DFT results

At the PET-MAD-S 1.6 (machine-learned potential) level, Ta2Nb3C5 (space group R-3m) (remark: without LO-TO splitting) shows a highest Γ-point phonon frequency of 603 cm-1.